Computed values

TiC(100)-supported Ni_2 cluster (bare support), most stable of the structures adsorbed flat by r2SCAN+rVV10 -> shortest intracluster Ni–Ni distance 2.33 Å, shortest distance to a surface C atom 1.76 Å, net Bader charge of the cluster -0.05 e, total Hirshfeld spin moment of the cluster 0.4 Bohr magnetons, adhesion energy relative to the free cluster frozen in its supported geometry (positive = bound) 5.22 eV
a 2-atom Ni cluster on monolayer MoTe2, lowest flat-lying form by r2SCAN+rVV10 (remark: an atom lies within the surface; the flat form isn't level) -> shortest intracluster Ni–Ni distance 2.62 Å, shortest distance to a surface Mo atom 2.33 Å, net Bader charge of the cluster -0.27 e, total Hirshfeld spin moment of the cluster 0.0 Bohr magnetons, adhesion energy relative to the free cluster frozen in its supported geometry (positive = bound) 5.44 eV